Simulation summary

crystal  symmetry  case  theory  result
SrAuAs  P-6m2, #187  -  DFT (LDA)  mean density of states in a window of roughly ±0.2 eV centred on EF 0.252 states/eV per atom; mean Fermi speed 3.935 10⁵ m/s
B19 WIr  Pmma  +2.4% uniaxial strain along [001]  r2SCAN+D3(BJ)  mean density of states in a window of roughly ±0.2 eV centred on EF 0.639 states/eV per atom; energy relative to the unstrained structure 13.17 meV per atom; stress along the uniaxial loading direction (positive for tension) 11.94 GPa
Co4NiAl3  P4mm, #99  -  DFT-r2SCAN  mean density of states in a window of roughly ±0.2 eV centred on EF 0.484 states/eV per atom; spin polarisation near the Fermi level -30.91 %; maximum site-projected spin moment 2.142 Bohr magnetons
Hf2NbGe2  P4/mbm, #127  -  DFT-PBEsol  mean density of states in a window of roughly ±0.2 eV centred on EF 0.419 states/eV per atom; Hill-averaged shear modulus GH 101.4 GPa; Young's modulus E in the Hill approximation 251.3 GPa; elastic stiffness coefficient c11 302.0 GPa; elastic stiffness coefficient c12 101.2 GPa; elastic stiffness coefficient c13 103.5 GPa